DFT results

Formula; System; Theory; Remark; log10 of the equilibrium site occupancy (fraction of sites) by the intact molecule at 250 °C, neglecting reactions
a-Si3N4 with 4.3 NH2/nm² and 4.3 NH/nm²; bis(cyclopentadienyl)ruthenium adsorbed, 1.16 nm² cell, gas at 10 Pa; transition-state theory on ωB97M-V//r²SCAN+rVV10; "not checked against measurements; one patch of a glass that a learned potential made; the slab has a lower form"; -4.8
bare W(110); "tetrakis(dimethylamido)hafnium adsorbed on a full inhibitor layer of butanoic acid (bound by nPrCOOH → C4H7O* + O* + ½ H2; 4.0 per nm²), 1.48 nm² cell, gas at 10 Pa"; transition-state theory on rev-vdW-DF2//r²SCAN+rVV10; "not checked against measurements; with estimated vibrations"; -8.6